First-principles data

Task: estimate the rev-vdW-DF2 result for the reaction Me-amd* → CH3NC(CH3)NCH2* + H* on Ru(10-15) precovered with 3.0 O per nm² (1.35 nm² cell, Me-amd: N,N'-dimethylacetamidinate) (remark: this method missed its lab check on clean surfaces' barriers).
Answer: activation barrier from the adsorbed reactant 0.56 eV, reverse activation barrier from the separately adsorbed products 0.67 eV and energy of the transition state less that on the clean surface, both relative to the gas 0.25 eV

Task: estimate the rev-vdW-DF2 result for the step with initial state cyclo[C(CH$_{3}$)(O)CHCHCHCH]* and final state CH$_{3}$C(O)CHCHCHCH* on Pt (111) (remark: this method missed its lab check).
Answer: activation barrier from the adsorbed reactant 0.84 eV

Task: estimate the rev-vdW-DF2 result for the reaction MoCp(CO)2(NO)* → Mo(CO)2(NO)* + (Cp)* on Mo(321) precovered with 6.6 CO per nm² (A = 1.67 nm²) (remark: this method missed its lab check on clean surfaces' barriers; the layer rearranges into a higher form than its reference, and a lower one may exist; only an estimate, as no saddle converged).
Answer: activation barrier from the adsorbed reactant 3.66 eV and energy of the transition state relative to the gas-phase reactant -1.33 eV

Q: What does RPBE//rev-vdW-DF2 give for CH$_{3}$OH(ads) → CH$_{3}$(ads) + OH(ads) on Cl-covered Ir(111), initial Cl coverage 7.8 atoms nm⁻² (A = 1.03 nm²) (remark: the layer rearranges into a higher form than its reference, and a lower one may exist; the search may have missed a lower arrangement of the layer; a lower path, on which other bonds change too, may exist; the reactant is unbound in this method, so this means little)?
A: The activation barrier from the adsorbed reactant is 2.84 eV.

Q: What does rev-vdW-DF2 give for the reaction Al(CH3)2(Cp)* → Al(CH3)2* + (Cp)* on Al-terminated RuAl(100) (remark: this method missed its lab check; an adsorbate's ring lies on the surface, and has nearly left its metal)?
A: The activation barrier from the adsorbed reactant is 0.19 eV.

Task: estimate the r2SCAN+rVV10//rev-vdW-DF2 result for the reaction Si3H8* → SiH3SiH2* + SiH3* on Ru/Si-terminated CsCl-type RuSi(110) precovered with 2.1 tmm per nm² (0.97 nm² cell, tmm: trimethylenemethane) (remark: the same calculation in rev-vdW-DF2 missed its lab check on clean surfaces' barriers; an adsorbate has partly split; it may split as it lands; the barrier may be far too high, as the path may not begin at the reactant's lowest pose; the layer rearranges into a higher form than its reference, and a lower one may exist).
Answer: activation barrier from the adsorbed reactant 2.28 eV

Task: estimate the rev-vdW-DF2 result for the formation of Al(CH$_{3}$)$_{2}$* and H* from AlH(CH$_{3}$)$_{2}$* on the Al/Sc-terminated Al$_{3}$Sc(111) slab with CH$_{3}$ preadsorbed at a surface density of 8.6 nm⁻² (A = 1.16 nm²) (remark: this method missed its lab check on clean surfaces' barriers).
Answer: activation barrier from the adsorbed reactant 0.96 eV, reverse activation barrier from the separately adsorbed products 0.93 eV and energy of the transition state relative to the gas-phase reactant 0.38 eV

Q: What does rev-vdW-DF2 give for the bond scission step AlI$_{3}$* → AlI$_{2}$* + I* on the Al/Rh-terminated (110) facet of RhAl at an initial coverage of 11.9 F* per nm² (A = 1.01 nm²) (remark: this method missed its lab check on clean surfaces' barriers; the surface itself rearranges; the layer rearranges into a lower form than its reference; an adsorbed state may be short-lived; it may split as it lands; the layer has a lower arrangement that the search missed; the saddle has no imaginary mode on a rigid slab; counts from the reactant's rearranged layer; may include a further rebuilding of the surface)?
A: The activation barrier from the adsorbed reactant is 0.07 eV.

Q: What does rev-vdW-DF2 give for the AlI$_{3}$* → AlI$_{2}$* + I* step on Al/Ni-terminated NiAl(110) carrying 1.2 preadsorbed 1,4-diisopropyl-1,4-diazabutadiene (iPr-dad) ligands per nm² (1.64 nm² cell, iPr-dad: 1,4-diisopropyl-1,4-diazabutadiene) (remark: this method missed its lab check on clean surfaces' barriers; an adsorbed state may be short-lived; an earlier saddle may be higher)?
A: The activation barrier from the adsorbed reactant is 0.13 eV.

Task: estimate the rev-vdW-DF2 result for the reaction SiCl2N(C(CH3)(NCH3))(CH3)* → SiClN(C(CH3)(NCH3))(CH3)* + Cl* on Ni/Si-terminated NiSi(010) (axes b < a < c) (remark: this method missed its lab check).
Answer: activation barrier from the adsorbed reactant 0.11 eV

Task: estimate the rev-vdW-DF2 result for the reaction Zr(cyclo[C(CH3)CHCCHCH])(MeCp)* → Zr(MeCp)* + cyclo[C(CH3)CHCCHCH]* on Al-terminated D023-ZrAl3(110) (remark: this method missed its lab check; an adsorbate's ring lies on the surface, and has nearly left its metal; the saddle has no imaginary mode on a rigid slab; the barrier may be too low, as DFT didn't follow the whole path; DFT didn't follow the whole path).
Answer: activation barrier from the adsorbed reactant 1.15 eV

Task: estimate the rev-vdW-DF2 result for the reaction Rh(acac)3* → Rh(CH$_{3}$C(O)CHC(CH$_{2}$)O)(acac)2* + H* on Rh(211) precovered with 5.6 Al per nm² (1.78 nm² cell, acac: acetylacetonate) (remark: this method missed its lab check on clean surfaces' barriers).
Answer: activation barrier from the adsorbed reactant 0.38 eV, energy of the transition state relative to the gas-phase reactant -2.57 eV and energy of the transition state less that on the clean surface, both relative to the gas -0.16 eV